Calculated properties

- α-quartz SiO<sub>2</sub>(0001) with 9.7 OH per nm², all in geminal Si(OH)2 pairs, etch step (*O)2Si(OH)2 + HI(g) → (*O)2SiI(OH) + H2O(g) (HI replacing OH), simulation cell with a 1.44 nm² cross-section parallel to the surface: RPBE//r2SCAN+rVV10 (remark: not checked against measurements) adsorption energy E<sub>ads</sub> prior to reaction, with negative values for exothermic adsorption 0.13 eV, reaction energy from the separated reactants to the separated products 0.80 eV, E(adsorbed products) − E(separated reactants) 0.56 eV, energy change on desorption of the gaseous product 0.23 eV
- stepped Si(001)-(2×1) with nonrebonded SB steps, H-terminated except at the reaction site, reaction GeH4(g) → GeH3* + H* (dissociative adsorption) at two neighbouring atoms of a step's edge (bare Si and bare Si), cell cross-section 4.73 nm² parallel to the surface: rev-vdW-DF2//r2SCAN+rVV10 (remark: not checked against measurements) E<sub>ads</sub> of the unreacted molecule (negative = bound) -0.21 eV, reaction energy ΔE, separated reactants → product -2.41 eV
- clean Si(001)-2×1, with its top layer of Ge, reaction SiH2Cl2(g) → SiH2Cl* + Cl* (dissociative adsorption; the two halves go to facing atoms of two dimer rows) at whichever two nearby dimer atoms give the lowest path (bare Ge and bare Ge), 2.36 nm² cell: RPBE//r2SCAN+rVV10 (remark: not checked against measurements) E<sub>ads</sub> of the unreacted molecule (negative = bound) 0.16 eV, reaction energy ΔE, separated reactants → product -0.28 eV, energy of reaction from isolated reactants to product, at the best site identified -0.71 eV
- β-Si<sub>3</sub>N<sub>4</sub>(0001) functionalized with 6.0 NH<sub>2</sub> and 6.0 NH per square nanometer, reaction N-SiH3* + NH2 → N-SiH2* + NH3 (hydrogen abstraction by a radical; following N-H* + SiH3(NiPr2) → N-SiH3* + HNiPr2; the grafted Si is bonded to one NH of the surface), calculated in a cell of 1.50 square nanometers: r2SCAN+rVV10 (remark: not checked against measurements; no other adsorption site was searched) binding energy of the reactant to the surface (negative if bound) -0.16 eV